Task: estimate the MACE-MPA-0+D3(BJ) (machine-learned potential) result for orthorhombic BaO4Sr (Cmmm, no. 65) (remark: doubtful: the cell and its end members may not have kept one structure).
Answer: ΔE_mix vs. I4/mmm BaO2 and I4/mmm SrO2 29.18 meV atom⁻¹